formula; theory; remark; 0 K thermochemical threshold energy [eV]
the gas-phase dissociative electron attachment e⁻ + PbCl3 → PbCl2 + Cl⁻; B2GP-PLYP-D3(BJ)//ωB97X-D3(BJ); not checked against measurements; -2.52